At the r²SCAN+rVV10 level, PtNiSi [P42/mmc] shows a density of states within about 0.2 eV of the Fermi energy of 0.342 states/eV per atom, a directionally averaged bare plasma frequency of 6.104 eV, a basal-plane Drude plasma energy ħω_p of 5.270 eV, a c-axis unscreened plasma energy of 7.498 eV, a direction-averaged ρλ of 11.07 10⁻¹⁶ Ω m² and a basal-plane ρλ of 16.50 10⁻¹⁶ Ω m².

According to PET-OMAD-S (machine-learned potential), In3Ga2As5 [Imm2] has a transverse sound velocity vt of the polycrystalline aggregate of 2.262 km/s and a Debye temperature ΘD from the average sound velocity of 253.6 K.

According to HSE06+D3(BJ), Sn4ZrS9Te [P3m1, #156] has a theoretical electronic band gap of 0.00 eV.

At the PET-MAD-S 1.6 (machine-learned potential) level, Ti4Si3C [Pm-3m, #221] shows a Debye temperature ΘD from the average sound velocity of 583.6 K.

At the DFT-LDA level, Zr2CO [R3m, #160] shows a mean atomic volume of 12.3 Å^3/atom.

At the r²SCAN level, Sc2ZnGeN4 [I-4, #82] shows an E_f of -1.05 eV/atom.

According to HSE, Gd3RbNa2S6 [C2/m] has a magnetic moment of 1.75 μ_B/atom.

At the r²SCAN+D3(BJ) level, BiP5 [Cm, #8] shows an E_f of 0.11 eV/atom.

According to GGA-PBEsol, Mn2RhIn [F-43m, #216] (lattice parameters set to Mn2CoIn values) has a density of states within about 0.2 eV of the Fermi energy of 1.134 states/eV per atom, an average band velocity magnitude at EF of 1.894 10⁵ m/s, a spin polarization near EF of -58.69 % and a largest single-site spin moment (m_max) of 3.305 μ_B.

According to rev-vdW-DF2, ordered Ge0.8Si0.2 [C2/m, #12] (remark: doubtful: it includes the strain energy of another functional's geometry) has an E_f of 0.02 eV/atom.

According to HSE06@PBE, AlPSe4 [I-4] has a theoretical min. direct gap of 2.485 eV.

At the r²SCAN level, α-PbO2-type germania shows a cell length a of 4.310 angstrom, a length of lattice vector b of 5.326 angstrom, a c-axis lattice parameter of 4.771 angstrom, a D_calc of 6.346 g/cm^3, a ⟨dNN⟩ of 1.866 angstrom and an average nearest-neighbor distance around Ge (CN = 6) of 1.893 angstrom. Experiment gives GeO2 (phase not stated) a density of 4.25 g/cm³.

At the GGA-PBEsol level, lanthanum oxytelluride [P-3m1, #164] shows a hole effective mass (harmonic mean over directions) of 0.537 m₀, a Hill shear modulus of 46.53 GPa, an E_Hill of 118.9 GPa, an elastic stiffness constant C11 of 138.9 GPa and an elastic stiffness constant C12 of 61.49 GPa.

According to BEEF-vdW, SrPt3P [I4mm, #107] (lattice parameters set to CaPt3P values) has a density of states within about 0.2 eV of the Fermi energy of 0.671 states/eV per atom.

According to r²SCAN, CsCl-type MgLa has an electrical resistivity at 300 K of 60.5 μΩ cm.

At the r²SCAN+rVV10 level, cobalt(II) titanate [R-3, #148] shows a magnetic moment of 0.60 μ_B/atom.

According to PET-OMAD-S (machine-learned potential), Pt3Au2 [P-3m1, #164] has an E_f of 0.05 eV/atom.

At the r²SCAN level, WC-type NbN [P-6m2] (+4.5% shear strain between [11-20] and [1-100]) shows a density of states within about 0.2 eV of the Fermi energy of 0.077 states/eV per atom, a direction-averaged ρλ of 82.67 10⁻¹⁶ Ω m², an energy relative to the unstrained structure of 13.48 meV/atom and a shear component of the stress tensor of 9.015 GPa.

At the HSE level, LaPt2Al2B [P4/mmm, #123] (remark: doubtful: it includes the strain energy of another functional's geometry) shows an E_f of -0.80 eV/atom.

According to r²SCAN, La2Sc2Sn2N [I4/mmm] (remark: doubtful) has a phonon resistivity ρph perpendicular to c at T = 300 K of 135.8 μΩ cm, a phonon-induced electrical resistivity in the c direction at 300 K of 144.9 μΩ cm, an electron-phonon interaction constant lambda of 0.407 and a conduction-electron mean free path at 300 K of 2.263 nm.

At the r²SCAN level, Ti2W2C3 [I4/mmm, #139] shows a cell length a of 4.300 angstrom, a c-axis lattice parameter of 8.702 angstrom, a D_calc of 10.31 g/cm^3 and a ⟨dNN⟩ of 2.091 angstrom.

At the r²SCAN+rVV10 level, MoCu2 [C2/c] shows a lowest q = 0 optical phonon frequency ν_opt (minus sign if imaginary) of 100.4 cm-1.

According to r²SCAN, K3RbCdAs2 [R3m, #160] (remark: doubtful) has an orientationally averaged electronic relative permittivity εr,∞ of 4.772 and a polarization-averaged long-wavelength refractive index of 2.184.

According to r²SCAN+rVV10, ordered In0.25Ga0.25Al0.5Sb0.75As0.25 [Cm, #8] (remark: doubtful: it includes the strain energy of another functional's geometry) has an E_f of -0.27 eV/atom.

According to HSE, Zr3Rh2PdAl3 [P-62m, #189] has an E_f of -1.01 eV/atom.

At the HSE level, Ir10NiPt [I4/mmm, #139] shows a mean atomic volume of 13.8 Å^3/atom.

According to SCAN, Pt5Au4 [I4/mmm, #139] (remark: doubtful: it includes the strain energy of another functional's geometry) has an E_f of 0.08 eV/atom.

At the vdW-DF2 level, Y2WN4 [Fddd, #70] shows a theoretical min. direct gap of 1.210 eV.

At the TASK level, cubic perovskite cesium magnesium trichloride (remark: doubtful) shows a hole effective mass (harmonic mean over directions) of 1.469 m₀.

According to DD-r²SCANH, Ca2Sn3O8 [C2/m, #12] (uniaxial strain ∥ [010]: +2%, transverse dimensions constant) has a theoretical min. direct gap of 5.840 eV.

At the DFT-LDA level, 2H-tungsten telluride [P6_3/mmc, #194] (+0.8% (0001) biaxial strain) shows a mean atomic volume of 24.3 Å^3/atom.

At the GGA-PBEsol level, Ir5CuAl4 [P4/mmm] (on the lattice of Ni5CuAl4) shows a phonon resistivity ρph perpendicular to c at T = 300 K of 3.490 μΩ cm, a phonon-induced electrical resistivity in the c direction at 300 K of 11.38 μΩ cm, an electron-phonon interaction constant lambda of 0.159 and a conduction-electron mean free path at 300 K of 57.07 nm.